With EAM (force field), we obtain for Fe4Pd4Co5 [I4/m] a shear modulus (Hill average) of 45.81 GPa, a Young's modulus (Hill average) of 125.9 GPa, an elastic constant C11 of 197.8 GPa, an elastic constant C12 of 141.7 GPa, an elastic constant C13 of 157.5 GPa and an elastic constant C33 of 199.1 GPa.

Calculations on BaMgPH [P4/nmm] (on the lattice of BaMgAsH) with PBEsol yield a shear modulus (Hill average) of 24.41 GPa, a Young's modulus (Hill average) of 59.20 GPa, an elastic constant C11 of 88.74 GPa, an elastic constant C12 of 6.68 GPa and an elastic constant C13 of 22.99 GPa.

With MACE-MPA-0 (machine-learned potential), we obtain for MoNi4 [R-3m] a shear modulus (Hill average) of 76.29 GPa, a Young's modulus (Hill average) of 204.7 GPa, an elastic constant C11 of 330.0 GPa, an elastic constant C12 of 181.5 GPa, an elastic constant C13 of 134.6 GPa and an elastic constant C33 of 378.2 GPa. Experimentally, Ni0.8Mo0.2 (alloy, Fm-3m) has a Young's modulus of 189 GPa (film, electrodeposited, 29 wt% Mo, about 6 nm grains, nanoindentation).

Calculations on CaPdRuGe2 [I-4m2] with MACE-MPA-0 (machine-learned potential) yield a shear modulus (Hill average) of 37.64 GPa, a Young's modulus (Hill average) of 99.43 GPa, an elastic constant C11 of 138.5 GPa, an elastic constant C12 of 58.86 GPa, an elastic constant C13 of 76.90 GPa and an elastic constant C33 of 130.8 GPa.

With MACE-MPA-0 (machine-learned potential), we obtain for RuH3 [Pm-3m] a shear modulus (Hill average) of 83.94 GPa, a Young's modulus (Hill average) of 220.7 GPa, an elastic constant C11 of 438.2 GPa, an elastic constant C12 of 78.24 GPa, an elastic constant C44 of 47.53 GPa and a Poisson's ratio (Hill average) of 0.315.

With SevenNet-l3i5 (machine-learned potential), we obtain for ScSb2O4Cl [P4/mmm] (on the lattice of LuSb2O4Cl) a shear modulus (Hill average) of 34.40 GPa, a Young's modulus (Hill average) of 88.95 GPa, an elastic constant C11 of 177.6 GPa, an elastic constant C12 of 103.5 GPa, an elastic constant C13 of 25.80 GPa and an elastic constant C33 of 75.96 GPa.

Calculations on Fe7Ni5 [Pmm2] with EAM (force field) yield a shear modulus (Hill average) of 38.45 GPa, a Young's modulus (Hill average) of 105.6 GPa, a Poisson's ratio (Hill average) of 0.373, a longitudinal speed of sound in a polycrystal of 4.773 km/s, a transverse speed of sound in a polycrystal of 2.147 km/s and an elastic Debye temperature of 320.7 K.

Calculations on WIr2Co [Ama2] with MACE-MPA-0 (machine-learned potential) yield a shear modulus (Hill average) of 185.1 GPa, a Young's modulus (Hill average) of 473.3 GPa, an energy relative to the Amm2 structure of 6.81 meV/atom, a Poisson's ratio (Hill average) of 0.279, a longitudinal speed of sound in a polycrystal of 5.651 km/s and a transverse speed of sound in a polycrystal of 3.131 km/s.

With PET-MAD-S 1.6 (machine-learned potential), we obtain for ScTiHfN [P-3m1] a shear modulus (Hill average) of 69.84 GPa, a Young's modulus (Hill average) of 176.3 GPa, an elastic constant C11 of 245.8 GPa, an elastic constant C12 of 82.86 GPa, an elastic constant C13 of 53.18 GPa and an elastic constant C33 of 244.4 GPa.

Calculations on Ba2MnSeO6 [P4/mmm] with MACE-MPA-0 (machine-learned potential) (remark: not the ground state) yield a shear modulus (Hill average) of 69.07 GPa, a Young's modulus (Hill average) of 170.3 GPa, an elastic constant C11 of 206.7 GPa, an elastic constant C12 of 79.30 GPa, an elastic constant C13 of 65.64 GPa and an elastic constant C33 of 141.6 GPa.

Calculations on NiCuAl4 [P3m1] with EAM (force field) (remark: doubtful: it relaxed to a cell whose proportions differ from the given one's by over 8%) yield a shear modulus (Hill average) of 32.67 GPa, a Young's modulus (Hill average) of 87.03 GPa, an elastic constant C11 of 144.3 GPa, an elastic constant C12 of 69.19 GPa, an elastic constant C13 of 58.35 GPa and an elastic constant C33 of 122.0 GPa.

With PET-MAD-S 1.6+D3(BJ) (machine-learned potential), we obtain for Hf3S5Te [P31m] a shear modulus (Hill average) of 22.31 GPa, a Young's modulus (Hill average) of 54.35 GPa, an elastic constant C11 of 124.9 GPa, an elastic constant C12 of 24.88 GPa, an elastic constant C13 of 7.86 GPa and an elastic constant C33 of 29.55 GPa.

With SevenNet-l3i5 (machine-learned potential), we obtain for Ga2CS [I-42d] (on the lattice of Al2CS) a shear modulus (Hill average) of 43.50 GPa, a Young's modulus (Hill average) of 115.5 GPa, an elastic constant C11 of 148.9 GPa, an elastic constant C12 of 100.1 GPa, an elastic constant C13 of 93.74 GPa and an elastic constant C33 of 132.9 GPa.

With PET-OMat-S (machine-learned potential), we obtain for Hf2FeIn [P4/mmm] a shear modulus (Hill average) of 34.64 GPa, a Young's modulus (Hill average) of 94.30 GPa, an elastic constant C11 of 167.5 GPa, an elastic constant C12 of 65.79 GPa, an elastic constant C13 of 101.0 GPa and an elastic constant C33 of 148.8 GPa.

Calculations on face-centered cubic ruthenium with GFN1-xTB (tight binding) yield a shear modulus (Hill average) of 152.3 GPa, a Young's modulus (Hill average) of 370.0 GPa, an elastic constant C11 of 349.0 GPa, an elastic constant C12 of 149.4 GPa, an elastic constant C44 of 202.3 GPa and a Poisson's ratio (Hill average) of 0.214. In the lab, Ru (P63/mmc) shows a Young's modulus of 414 GPa (annealed). In the lab, Ru (hcp, P63/mmc) shows a shear modulus of 173 GPa and a Poisson's ratio of 0.25 (298 K, annealed).

With EAM (force field), we obtain for FePt2Ni8 [C2/m] a shear modulus (Hill average) of 68.15 GPa, a Young's modulus (Hill average) of 182.3 GPa, a Poisson's ratio (Hill average) of 0.338, a longitudinal speed of sound in a polycrystal of 4.776 km/s, a transverse speed of sound in a polycrystal of 2.364 km/s and an elastic Debye temperature of 351.7 K.